Calculated properties

When Si2AsH4 (R-3) is calculated with DFT (r2SCAN), the high-frequency dielectric constant ε∞ (r2SCAN) is 2.16.
When CaCu2Se2 (P-3m1) is calculated with DFT (r2SCAN), the high-frequency dielectric constant ε∞ (r2SCAN) is 8.23.
We ran DFT (r2SCAN) on InNbMoO7 (P2_1/m) and found that its high-frequency dielectric constant ε∞ (r2SCAN) is 4.72.
We ran DFT (r2SCAN) on ordered Ga0.5Al0.5Te (R3m) and found that its high-frequency dielectric constant ε∞ (r2SCAN) is 7.81.
We ran DFT (r2SCAN) on Sr3SiO5 (I4/mcm) and found that its high-frequency dielectric constant ε∞ (r2SCAN) is 3.26.
When LiCa3YMg3SeS7 (R3m) is calculated with DFT (r2SCAN), the high-frequency dielectric constant ε∞ (r2SCAN) is 4.99.
When InSb3O6(PO4)2 (R-3m) is calculated with DFT (r2SCAN), the high-frequency dielectric constant ε∞ (r2SCAN) is 3.14.
When KRe8Te8Se8Cl31 (P1) is calculated with DFT (r2SCAN), the high-frequency dielectric constant ε∞ (r2SCAN) is 4.44.